Task: estimate the DFT (r2SCAN) result for Ni3InSn2 [P6/mmm] (+1.5% (0001) biaxial strain).
Answer: lattice strain perpendicular to the (0001) planes -0.838 %

Q: What does DFT-LDA give for AgAlCl3Br [P1]?
A: The shear sound speed (polycrystalline) is 1.224 km s⁻¹ and the elastic Debye temperature θD is 139.0 K.

Task: estimate the MACE-MPA-0 (machine-learned potential) result for GdCuO2 [P63/mmc] (-3% (0001) biaxial strain).
Answer: frequency of the lowest Γ-point optical mode (negative values denote imaginary frequencies) 32.20 cm^-1

Task: estimate the RPA@r2SCAN result for BaMgO2 [P4/mmm] (remark: doubtful: the cell and its end members may not have kept one structure).
Answer: E_mix (ref. MgO and BaO, both Fm-3m) 672.5 meV/atom

Q: What does DFT-LDA give for Zn5In2S8 [I-4m2] (remark: doubtful: it includes the strain energy of another functional's geometry)?
A: The heat of formation is -0.8 eV atom⁻¹.

Task: estimate the r2SCAN+D3(BJ)-ATM result for InAl3PAs3 [Pmm2] (pressure: 8 GPa) (remark: without LO-TO splitting).
Answer: maximum zone-center phonon frequency (no LO-TO splitting) 461 cm^-1

Q: What does DFT (r2SCAN) give for GaAl2SbAs2 [Imm2]?
A: The K0 is 68 GPa.

Q: What does PET-OMAD-S (machine-learned potential) give for YAgTe2 [C2/m]?
A: The frequency of the lowest Γ-point optical mode (negative values denote imaginary frequencies) is 59.55 cm^-1.

Q: What does MACE-MPA-0 (machine-learned potential) give for Cd5Se3Te2 [R3m] (+0.75% uniaxial strain along [0001])?
A: The average volume per atom is 33 Å³ per atom.

Task: estimate the MACE-MPA-0 (machine-learned potential) result for ZnTlInSnP4 [I-4].
Answer: shear sound speed (polycrystalline) 2.218 km s⁻¹ and elastic Debye temperature θD 252.4 K

Task: estimate the DFT (PBEsol) result for Hf6NiGe2 [P-62m] (uniaxially strained by -0.5% along [0001]).
Answer: calculated band gap 0.0 eV

Task: estimate the DFT (r2SCAN) result for Cs4TlBr5 [I4] (+0.5% biaxial strain in the (001) plane).
Answer: lattice strain perpendicular to the (001) planes -0.137 %

Task: estimate the hybrid DFT (HSE06) result for ilmenite-type MgGeO3 [R-3] (+3% biaxial strain in the (10-10) plane, other dimensions held).
Answer: mean nearest-neighbour distance 1.917 Å, shortest center-to-vertex distance in the Mg coordination polyhedron 2.044 Å and longest center-to-vertex distance in the Mg coordination polyhedron 2.287 Å

Q: What does DFT-LDA give for HfTe4 [P4/mcc]?
A: The average volume per atom is 29 Å³ per atom.

Q: What does DFT (r2SCAN) give for scheelite-type BaWO4 [I41/a]?
A: The c44 is 28.37 GPa, the VRH Poisson's ratio is 0.318, the isotropic aggregate VP is 3.942 km s⁻¹, the shear sound speed (polycrystalline) is 2.035 km s⁻¹ and the elastic Debye temperature θD is 264.6 K.

Q: What does SCAN+rVV10 give for AuSb [Fm-3m]?
A: The average volume per atom is 22 Å³ per atom.

Task: estimate the DFT (r2SCAN) result for Cu2SnS3 [Cc] (-0.5% uniaxial strain along [001]) (remark: without LO-TO splitting).
Answer: maximum zone-center phonon frequency (no LO-TO splitting) 355 cm^-1

Task: estimate the DFT (PBEsol) result for Ga4In2PSb5 [P3m1] (+2.4% biaxial strain in the (11-20) plane).
Answer: average volume per atom 30 Å³ per atom

Task: estimate the rMS-RPBEl result for HfSn4S10 [C2/m] (remark: doubtful: it includes the strain energy of another functional's geometry).
Answer: heat of formation -0.5 eV atom⁻¹

Q: What does HSE06+D3 give for CH3Cl [Cmc21] (at 1.5 GPa)?
A: The frequency of the lowest Γ-point optical mode (negative values denote imaginary frequencies) is 81.31 cm^-1.

Task: estimate the hybrid DFT (HSE06) result for PbSi3O8 [P2/m].
Answer: calculated minimum direct band gap 2.873 eV

Q: What does HSE12s give for YTi2Al4 [I4/mmm]?
A: The calculated band gap is 0.0 eV.

Task: estimate the PET-OMat-S (machine-learned potential) result for La2GaSi2 [P4/mbm].
Answer: frequency of the lowest Γ-point optical mode (negative values denote imaginary frequencies) 59.16 cm^-1

Q: What does DFT-LDA give for Sr2IrH5 [I4mm] (remark: doubtful: it includes the strain energy of another functional's geometry)?
A: The heat of formation is -0.7 eV atom⁻¹.